Simulation summary

LAK on r2SCAN geometries predicts that an In atom (bonded to 6 O; 3.89 Å from the defect) at interstitial H (charge -1; as a hydroxyl; nearest metals Zn at 2.7 Å, In at 2.8 Å, Ga at 2.8 Å, In at 3.0 Å and Zn at 3.1 Å) in low-density non-crystalline InGaZnO₄ (mass density 5.24 g/cm³) (remark: such values missed their lab check, which had only other elements; a learned potential made the glass; metals trap two of the electrons, and in HSE06 such forms are almost never as stable as charge +1; includes a lasting rearrangement of the glass; the sign means little, as η is near 1) has a C_Q(¹¹⁵In) of 97 MHz.